Q: What does DFT (r2SCAN) give for the (100) surface plane of PtPd₃P (C2/m) (10.9 Å film)?
A: The work function is 4.71 eV.

Q: What does hybrid DFT (HSE06) give for the (111) surface plane of Ag₃ZnIn₈ (Pm3̄m) (3.8 Å film)?
A: The work function is 4.13 eV.

Task: estimate the DFT (LDA) result for the (100) surface of Sr2Pd2Ga (Immm) (6.5 Å film).
Answer: work function 2.49 eV

Task: estimate the hybrid DFT (HSE06) result for the (110) surface plane of MgPd₂Cu (Fm3̄m) (8.6 Å film) (remark: doubtful).
Answer: work function 4.25 eV

Task: estimate the HISS result for a freestanding sheet of Hf₃VS₂Se₆ (Cm) (2 layers) (remark: doubtful: this k-mesh is coarse for a metal).
Answer: work function 6.33 eV

Task: estimate the MVS result for a slab cut parallel to the (112̄0) plane of YNi₂Ga (about 12 Å thick (on the ordered crystal's own axes), with In for the outermost Ga).
Answer: work function 4.35 eV

Task: estimate the HSEsol result for the (100) surface of Sc6CN2 (C2/m) (20.6 Å film).
Answer: work function 2.55 eV

Q: What does DFT (PBEsol) give for the (110) surface plane of Rh₂CoAl (Fm3̄m) (6.3 Å film)?
A: The work function is 4.91 eV.

Q: What does r²SCAN+rVV10 give for the (100) surface plane of V₅Cr₄ (I4/mmm) (8.7 Å film)?
A: The work function is 4.19 eV.

Q: What does hybrid DFT (HSE06) give for a slab cut parallel to the (001) plane of Ti₅Ru₆As (about 13 Å thick (on the ordered crystal's own axes), with Hf for the outermost Ti)?
A: The work function is 4.42 eV.

Task: estimate the N12 result for the (100) surface plane of Sr₂PtZn (P2₁/m) (17.3 Å film).
Answer: work function 2.70 eV

Task: estimate the DFT (LDA) result for the (101) surface plane of BaScSi (P4/nmm) (8.0 Å film).
Answer: work function 3.59 eV